DFT results

| Compound | Space group | Case | Functional | Result |
|---|---|---|---|---|
| LaCoPt | Imma, no. 74 | - | PET-OMat-S (machine-learned potential) | modulus of rigidity (Hill average) 29.20 GPa; E_Hill 79.51 GPa; maximum phonon frequency at Γ (simulation cell) 247.1 1/cm; polycrystalline Poisson's ratio ν (Hill average) 0.361; longitudinal acoustic velocity (polycrystalline average) 3.623 km s⁻¹; transverse elastic wave velocity in the polycrystal 1.688 km s⁻¹ |
| Zn4S2TeSe | I-4, no. 82 | 1:1 superlattice | optB86b-vdW | CBM effective mass 0.12 mₑ |